* GeSi3 (space group P3m1): PET-MAD-S 1.6 (machine-learned potential) lowest Γ-point phonon frequency excluding acoustic modes (imaginary reported as negative) 102.2 cm⁻¹
* zirconium telluride ZrTe$_2$, atomically thin sheet: LDA lowest Γ-point phonon frequency excluding acoustic modes (imaginary reported as negative) 100.1 cm⁻¹
* orthorhombic cadmium antimonide CdSb$_2$ (space group Pna2$_1$): vdW-DF-C09 lowest Γ-point phonon frequency excluding acoustic modes (imaginary reported as negative) 23.49 cm⁻¹
* tetragonal PbGeC$_2$ (space group P$\bar{4}$m2): PET-OMAD-S (machine-learned potential) lowest Γ-point phonon frequency excluding acoustic modes (imaginary reported as negative) 121.9 cm⁻¹